DFT results

Compound  Symmetry  Case  Functional  Theoretical energy gap [eV]
SrCaIrAuIn4  P1  -  HSE12  0.00
As4GeMgSiZn  I-4  uniaxial strain ε = +1.2% along [110]  DFT (LDA)  0.69